Calculated properties

r²SCAN with spin–orbit coupling gives positive charge carriers (holes) in monoclinic yttrium oxytungstate (remark: The holes are so heavy that they may hop rather than move in bands, which the calculation assumes) a Seebeck coefficient at 900 K (doping 1e+18 per cm³) of 852 μV/K, a Seebeck coefficient at 900 K (doping 1e+19 per cm³) of 654 μV/K, a Seebeck coefficient at 900 K (doping 1e+20 per cm³) of 455 μV/K and a Seebeck coefficient at 900 K (doping 1e+21 per cm³) of 258 μV/K. r²SCAN with spin–orbit coupling gives n-type carriers in dinitrogen tetraoxide (space group P-1, no. 2) a Seebeck coefficient at 300 K (doping 1e+18 per cm³) of -695 μV/K, a Seebeck coefficient at 300 K (doping 1e+19 per cm³) of -497 μV/K, a Seebeck coefficient at 300 K (doping 1e+20 per cm³) of -300 μV/K and a Seebeck coefficient at 300 K (doping 1e+21 per cm³) of -117 μV/K.